First-principles data

- loss of SiH3 from Sn(SiH3)2 to give Sn(SiH3) in the gas phase: r2SCAN-D4//ωB97X-D3(BJ) (remark: not checked against measurements) D_0 2.07 eV
- gas-phase dissociation SiH3CH2SiH2Me → CH3SiH2CH2SiH2 + H, parent molecule: 1,3-disilabutane: PBE0-D3(BJ)//ωB97X-D3(BJ) (remark: not checked against measurements) D_0 3.68 eV
- gas-phase dissociation TaCl4(dmp) → TaCl3(dmp) + Cl, dmp: 3-dimethylaminopropyl: r2SCAN-D4//ωB97X-D3(BJ) (remark: not checked against measurements) D_0 3.97 eV
- gas-phase dissociation SiMe3(iPr) → SiMe2(iPr) + CH3: r2SCAN-D4//ωB97X-D3(BJ) (remark: not checked against measurements) D_0 3.62 eV
- gas-phase dissociation ZnEtI → ZnI + C2H5: CCSD(T)//ωB97X-D3(BJ) (remark: not checked against measurements) D_0 2.95 eV
- gas-phase dissociation PMe2(OSiMe3) → PMe(OSiMe3) + CH3: ωB97M-V//ωB97X-D3(BJ) (remark: not checked against measurements) D_0 3.11 eV
- gas-phase AsOF fragmenting into AsO and atomic fluorine: r2SCAN-D4//ωB97X-D3(BJ) (remark: not checked against measurements) D_0 4.85 eV
- gas-phase CH3CF3 fragmenting into CH3CF2 and atomic fluorine, parent molecule: 1,1,1-trifluoroethane: B2GP-PLYP-D3(BJ)//ωB97X-D3(BJ) (remark: not checked against measurements) D_0 5.32 eV